amorphous HfO₂ surface bearing 6.7 OH groups per nm², reaction O-H* + Hf(NMe2)4 → O-Hf(NMe2)3* + HNMe2 (Hf(NMe2)4 = tetrakis(dimethylamido)hafnium) at a full inhibitor layer of (3-aminopropyl)triethoxysilane (bound by APTES + H* → SiC7H18NO2* + C2H6O; 1.7 per nm²), 1.19 nm² cell
functional: rev-vdW-DF2//r²SCAN+rVV10
remark: not checked against measurements; from a constrained structure, not a true saddle; one patch of a glass that a learned potential made; the true top may be higher
E_TS − E(separated reactants): 0.88 eV
reaction barrier from the adsorbed state: 1.67 eV

amorphous SiO₂ surface bearing 4.1 OH groups per nm², triisobutylaluminium adsorbed on a full inhibitor layer of (dimethylamino)trimethylsilane (bound by SiMe3(NMe2) + H* → SiC3H9* + C2H7N; 2.8 per nm²), 1.45 nm² cell, gas at 10 Pa
functional: transition-state theory on rev-vdW-DF2//r²SCAN+rVV10
remark: not checked against measurements; one patch of a glass that a learned potential made; the slab has a lower form; with estimated vibrations
log10 θ_mol,eq (fractional, non-reactive) at 250 °C: -10.0

bare (111) face of copper, reaction Hf(MeCp)2Me2 → Hf(MeCp)2Me* + Me* (Hf(MeCp)2Me2 = dimethylbis(methylcyclopentadienyl)hafnium) at a full inhibitor layer of aniline (bound by aniline → C6H6N* + ½ H2; 5.4 per nm²), 1.48 nm² cell, gas at 10 Pa
functional: transition-state theory on r²SCAN+rVV10
remark: not checked against measurements; a higher saddle may lie on the way; a surface atom is drawn up, over an unknown barrier; from a constrained structure, not a true saddle; with estimated vibrations
log10 of the forward prefactor in s⁻¹ at 250 °C, with the adsorbed state as the initial state: 12.2
decadic logarithm of the rate coefficient in s⁻¹ for reaction out of the adsorbed state at 250 °C: -18.1

bare (0001) face of ruthenium, reaction NiCp2 → C10H9Ni* + H* (by C-H scission; NiCp2 = bis(cyclopentadienyl)nickel) at a full inhibitor layer of aniline (bound by aniline → C6H6N* + ½ H2; 1.9 per nm²), 1.57 nm² cell, gas at 10 Pa
functional: transition-state theory on rev-vdW-DF2//r²SCAN+rVV10
remark: not checked against measurements; assumes that the H is carried off; from a constrained structure, not a true saddle; the top may be a constrained point on the way into the layer; with estimated vibrations
common logarithm of the net per-site reaction rate in s⁻¹ at 150 °C, competition from other reactions ignored: 4.3
common logarithm of the net per-site reaction rate in s⁻¹ at 250 °C, competition from other reactions ignored: 3.9
common logarithm of the net per-site reaction rate in s⁻¹ at 350 °C, competition from other reactions ignored: 3.1

bare (110) face of tungsten, Si2Cl6 adsorbed on a full inhibitor layer of butanethiol (bound by BuSH → C4H9S* + ½ H2; 6.1 per nm²), less one molecule per cell,, 1.48 nm² cell
functional: optB88-vdW//r²SCAN+rVV10
remark: not checked against measurements; the reference layer relaxed to a lower form
molecular adsorption energy, E(surface + molecule) − E(surface) − E(molecule): -0.74 eV

bare TiN(100) slab, reaction [CH3O]* + Ru(tmm)(CO)3 → [CH3O]Ru(tmm)(CO)2* + CO (Ru(tmm)(CO)3 = tricarbonyl(trimethylenemethane)ruthenium) at a full inhibitor layer of trimethoxy(phenyl)silane (bound by SiPh(OMe)3 → SiC8H11O2* + CH3O*; 1.1 per nm²), 1.78 nm² cell, gas at 10 Pa
functional: transition-state theory on r²SCAN+rVV10
remark: not checked against measurements; from a constrained structure, not a true saddle; with estimated vibrations
common logarithm of the net per-site reaction rate in s⁻¹ at 150 °C, competition from other reactions ignored: -14.6
common logarithm of the net per-site reaction rate in s⁻¹ at 250 °C, competition from other reactions ignored: -12.3
common logarithm of the net per-site reaction rate in s⁻¹ at 350 °C, competition from other reactions ignored: -10.7

β-Si₃N₄(0001) slab carrying 6.0 OH and 6.0 NH surface groups per nm², reaction O-[C4H12NSi]* + MoCl5 → O-MoCl4* + [C4H12NSi]Cl at a full inhibitor layer of bis(dimethylamino)dimethylsilane (bound by SiMe2(NMe2)2 + H* → SiC4H12N* + C2H7N; 2.0 per nm²), 1.50 nm² cell, gas at 10 Pa
functional: transition-state theory on optB88-vdW//r²SCAN+rVV10
remark: not checked against measurements; an unconfirmed saddle; the separated products may be too high; the slab has a lower form; with estimated vibrations
common logarithm of the net per-site reaction rate in s⁻¹ at 250 °C, competition from other reactions ignored: -28.7
common logarithm of the net per-site reaction rate in s⁻¹ at 400 °C, competition from other reactions ignored: -22.5
common logarithm of the net per-site reaction rate in s⁻¹ at 550 °C, competition from other reactions ignored: -18.5

(110) face of molybdenum with a half monolayer of atomic oxygen adsorbed in threefold hollow positions (2×1 periodicity), reaction RuCp2 → Ru(C5H5)* + C5H5* (RuCp2 = bis(cyclopentadienyl)ruthenium), 1.12 nm² cell, gas at 10 Pa
functional: transition-state theory on r²SCAN+rVV10
remark: this method missed its lab check on sticking probabilities; a higher saddle may lie on the way; the product can fall back, so it assumes a further step that takes 1 s; with estimated vibrations
common logarithm of the net per-site reaction rate in s⁻¹ at 150 °C, competition from other reactions ignored: -3.8
common logarithm of the net per-site reaction rate in s⁻¹ at 250 °C, competition from other reactions ignored: -3.1
common logarithm of the net per-site reaction rate in s⁻¹ at 350 °C, competition from other reactions ignored: -3.5
common logarithm of the net per-site reaction rate in s⁻¹ at 450 °C, competition from other reactions ignored: -4.8

amorphous Al₂O₃ surface bearing 7.2 OH groups per nm², reaction Si3H8 → SiH(SiH3)2* + H* (with one of the surface's OH pulled off it and onto the Si in the product's settled form, so that the unit has no bond to the surface), 1.11 nm² cell, gas at 10 Pa
functional: transition-state theory on ωB97M-V//r²SCAN+rVV10
remark: r2SCAN+rVV10 missed its lab check on sticking probabilities; a higher saddle may lie on the way; includes a surface proton's move; one patch of a glass that a learned potential made; the slab has a lower form; with estimated vibrations
decadic logarithm of the rate coefficient in s⁻¹ for reaction out of the adsorbed state at 250 °C: -3.9